Simulation summary

When a Zn atom (bonded to 4 O; 3.76 Å from the defect) at an O vacancy holding two H (charge +2; as one H on metal and a hydroxyl; the missing O was bonded to 1 Ga and 3 Zn; nearest metals Zn at 1.8 Å, Zn at 1.9 Å, Zn at 2.7 Å, Ga at 3.1 Å and In at 3.4 Å) in InGaZnO$_{4}$ in the amorphous phase is calculated with DFT (r2SCAN) (remark: such values missed their lab check; a learned potential made the glass), the QCC C_Q for Zn-67 is 29.1 MHz and the η (EFG) is 0.52.